Computed values

Crystal; Symmetry; System; Theory; Surface energy [J/m2]
ZrPd2Al5; I4/mmm; (100) surface, 8.2 Å film; EAM (force field); 1.14